Computed values

Calculations on SbSeBr (P3m1) with r2SCAN+D3(BJ) yield a mean atomic volume of 29.8 A^3/atom.
Calculations on In4BrCl3 (Cm) with GGA-PBEsol yield a longitudinal sound velocity v_l (polycrystalline) of 2.628 km/s, a polycrystalline transverse sound velocity of 1.323 km/s and a θ_D from elastic constants of 145.0 K.
With HSE, we obtain for Pb2Hg3Te5 (I-4m2) (on the lattice of Cd2Hg3Te5) a calculated VBM–CBM gap of 0.80 eV.
With PBEsol+D3(BJ), we obtain for Al3PAs2 (I-4m2) (remark: without LO-TO splitting) a highest Γ-point phonon frequency of 435 1/cm.
Calculations on TiNbGe (Ima2) with r2SCAN+D3(BJ) yield a formation enthalpy of -0.58 eV per atom.
With r²SCAN, we obtain for SnSi5 (I-4m2) (+1.2% uniaxial strain along [110]) a unit cell dimension a of 3.988 angstrom, a cell length c of 16.89 angstrom, a density of 3.205 g/cc, a mean nearest-neighbour distance of 2.413 angstrom, a shortest Sn–neighbor distance in the first coordination shell of 2.552 angstrom and a distance from tin to the furthest atom in its first coordination sphere of 2.552 angstrom.
Calculations on Mg2Zn3S2Se3 (R3m) with r²SCAN yield a static ε_r of 8.2.
Calculations on NaLiSeO4 (I-4) with HSE yield a formation enthalpy of -1.45 eV per atom.
With HSE, we obtain for PtTe5 (P-1) a mean atomic volume of 30.0 A^3/atom.
Calculations on AlNi2Cu3 (P6/mmm) with AM05 yield a mean atomic volume of 12.4 A^3/atom.
Calculations on Rb3O4F (I4/mmm) with HSE yield a lowest q = 0 optical phonon frequency ν_opt (minus sign if imaginary) of 31.97 1/cm.
With PET-MAD-S 1.6 (machine-learned potential), we obtain for Nb3C2 (C2/m) a lowest q = 0 optical phonon frequency ν_opt (minus sign if imaginary) of 153.4 1/cm.
Calculations on BeMgCd2Se4 (P-42m) with r2SCAN+D3(BJ) yield a hole effective mass (harmonic mean over directions) of 0.412 m₀.
Calculations on Cs4Br3I (Cmmm) (on the lattice of Fr4Br3I) with LC-ωPBE yield a calculated VBM–CBM gap of 9.82 eV.
With MACE-MPA-0 (machine-learned potential), we obtain for La6CuNi3 (Amm2) a formation enthalpy of -0.17 eV per atom.
Calculations on SnSi3CGe3 (Amm2) with PET-OMAD-S (machine-learned potential) yield a mean atomic volume of 18.5 A^3/atom.